Computed values

- ordered In0.5Ga0.5Sb (P2/m, No. 10): PBEsol density of states within about 0.2 eV of the Fermi energy 0.525 states/eV per atom, average Fermi velocity 8.699 10⁵ m/s
- HfAl5 (Cmmm, No. 65): vdW-DF3-opt2 density of states within about 0.2 eV of the Fermi energy 0.528 states/eV per atom
- TaNb2VN4 (Pmm2): HSEsol+SOC density of states within about 0.2 eV of the Fermi energy 0.031 states/eV per atom
- Y2SiTe (I41/amd, No. 141), using the Y2SiSe cell parameters: WC density of states within about 0.2 eV of the Fermi energy 0.209 states/eV per atom